Calculated properties

bare monoclinic HfO2(-111), N atom (bonded to 2 N, and to Hf of the surface) of intact adsorbed benzotriazole, coverage 0.76 per nm²; HSE06 ΔSCF on r²SCAN+rVV10 geometries (remark: its lab check passed, but had no case like this; at best metastable, as a reacted form is lower; less sure, as electrons probably drifted into a level that the hole pulls down); E_B(N 1s) (adsorbate-free surface E_vac = 0, calibrated to one experimental line): 407.23 eV
(101)-oriented alpha-cristobalite SiO2 with a silanol number of 4.9 OH/nm2 (all single silanols), reaction O-Ti(C5H5)(NMe2)2* + NH3 → O-Ti(C5H5)(NH2)(NMe2)* + HNMe2 (co-reactant's ligand exchange; following O-H* + TiCp(NMe2)3 → O-Ti(C5H5)(NMe2)2* + HNMe2; the grafted Ti is bonded to one O of the surface), computational cell spanning 1.63 nm^2; HSE06-D3(BJ)//r²SCAN+rVV10 with a ωB97M-V cluster correction (remark: r2SCAN+rVV10 missed its lab check on barriers; a higher saddle may lie on the way); E_a (from the adsorbed state): 1.06 eV; relative energy of the TS (separated reactants = 0): 0.31 eV; E_b,rev from an intermediate state: 0.45 eV; effective activation barrier E_eff (maximum height of any state above any preceding state, desorption included): 1.06 eV